Computed values

At the r2SCAN on HSE06 geometries level, Ti in an interstitial position (Ti_i) in diamond cubic Si (charge +2, spin 1, about C3v symmetry, nucleus: Si with 4 Si at 2.34 to 2.36 Å, 4.82 Å from the atom with the most spin, mean of 3 alike) (remark: the isotropic part lacks core polarization) shows an isotropic ²⁹Si hyperfine coupling a of -12.2 MHz and an axial ²⁹Si hyperfine coupling b (A∥ = a + 2b) of -0.61 MHz.